compound; space group; case; theory; result
Nb2TiSnS8; P-1; +1.5% uniaxial strain along [001]; r2SCAN+D3(BJ); "d_max from S to its first coordination shell 2.580 angstrom; average strain perpendicular to the loading direction -0.293 %"
GeSi2; Imma; P = 2 GPa; PET-OMat-S (machine-learned potential); "mean phonon thermal conductivity κ_ph at a temperature of 300 K 47.92 W/(m·K); directionally averaged lattice thermal conductivity at 300 K without isotope scattering 53.50 W/(m·K)"
MgNa2S4Zr; P2/m; -; r2SCAN; "lowest q = 0 optical phonon frequency ν_opt (minus sign if imaginary) 85.02 cm-1; average electronic part of the relative permittivity 5.465; n_∞ (orientational average) 2.338"
KInC2O6; R-3; +1.6% biaxial strain in the (0001) plane; HISS; "theoretical lowest direct bandgap 7.086 eV; strain energy per atom 2.652 meV atom⁻¹; average in-plane stress (σ_xx + σ_yy)/2 (tensile > 0) 2.088 GPa"